Calculated properties

TiAl2 in Fm-3m by PET-OMat-S (machine-learned potential) -> lowest optical-branch frequency at the BZ center (negative for an imaginary mode) 238.8 cm⁻¹
HfWAl in P-6m2 by PET-OMat-S (machine-learned potential) -> formation energy 0.18 eV per atom
TiSiGe in F222 by DFT-r2SCAN -> density of states N(E) averaged over approximately E_F ± 0.2 eV 0.343 states/eV per atom
LiPdIn2 in Fm-3m by LAK -> volume per atom 18.8 Å³ per atom
TaCo3 in Pm-3m, on the lattice of TaRu3 by DFT-PBE -> elastic Debye temperature θ_D 301.8 K
Cr3GaO in Pm-3m, at p = 5 GPa by DFT-PBE -> volume per atom 11.0 Å³ per atom
Pb2GeSn in P3m1 by PET-MAD-S 1.6 (machine-learned potential) (remark: without LO-TO splitting) -> top zone-centre optical mode 183 cm⁻¹
WReS3Te in P3m1 by PBE+D3(BJ) (remark: without LO-TO splitting) -> top zone-centre optical mode 425 cm⁻¹
Hf2ZrSnO8 in Pmm2 by SevenNet-0 (machine-learned potential) -> lowest optical-branch frequency at the BZ center (negative for an imaginary mode) -62.18 cm⁻¹
LaAgOS in P3m1 by DFT-PBEsol -> formation energy -1.77 eV per atom
HfGeSi4O12 in C2, at p = 6 GPa by DFT-PBEsol -> effective mass of electrons 0.56 m_0
TaTiN2 in Imm2 by optB88-vdW -> volume per atom 10.4 Å³ per atom
B4N3P in Pmm2 by PBE+D3(BJ) -> lowest optical-branch frequency at the BZ center (negative for an imaginary mode) -202.5 cm⁻¹
AuSn2 in Fm-3m by DFT-PBEsol -> density of states N(E) averaged over approximately E_F ± 0.2 eV 0.531 states/eV per atom
Ga2PAs in P3m1, +1.6% biaxial strain parallel to (0001) by DFT-PBEsol (remark: without LO-TO splitting) -> top zone-centre optical mode 345 cm⁻¹
MgZnPI in P3m1 by DFT-PBEsol -> unit-cell edge length a 4.275 Å, c 7.027 Å, density 3.697 g/cm^3, mean nearest-neighbor separation 2.442 Å, shortest Zn–neighbor distance in the first coordination shell 2.223 Å, longest Zn bond length in the first coordination shell 2.223 Å
In2Cu in Fm-3m, at 20 GPa, starting from the Fm-3m structure by PBE+D3(BJ) -> density of states N(E) averaged over approximately E_F ± 0.2 eV 0.267 states/eV per atom, Fermi velocity averaged over the Fermi surface 13.42 10⁵ m/s
Hf2S in P6_3/mmc, -0.5% biaxial strain parallel to (11-20) by PET-OMat-S (machine-learned potential) -> E_strained − E_unstrained 0.673 meV per atom, mean in-plane stress σ_∥ (positive = tensile) -1.148 GPa
Y2TaSbO8 in Cm by MACE-MPA-0 (machine-learned potential) -> bulk elastic modulus 112 GPa
Zr3SiO8 in P-4m2 by DFT-PBEsol -> formation energy -3.07 eV per atom
zincblende ZnSe in F-43m, -0.5% biaxial strain parallel to (001) by DFT-PBEsol (remark: doubtful) -> relative permittivity ε_r (electronic contribution, averaged over directions) 7.461, direction-averaged n(0) 2.732; vs experimental value: unstrained ZnSe (F-43m): electronic permittivity 6.2, refractive index 2.4 (infrared)
ScLaBiFeO6 in R3, +2.4% biaxial strain parallel to (0001) by mBJ -> net magnetization 0.50 μB/atom
Bi4Ti3O12 in C2/m by DFT-PBE -> energy per atom referenced to the I4/mmm structure -26.59 meV per atom
Mg2GeSiN4 in Pc, uniaxial [100] strain of -2% by rSCAN -> effective mass of electrons 0.32 m_0